Computed values

r2SCAN+rVV10 predicts that the reaction Si-H* + Si2Cl6 → Si-Cl* + SiH(SiCl3)Cl2 (ligand's swap with surface hydrogen; SiCl3 = trichlorosilyl) on Si(100)-(2×1) with a monolayer of hydrogen (one H on every dimerized Si) (1.18 nm² cell) has an equilibrium length of the product's newly created Si-Cl bond of 2.08 Å.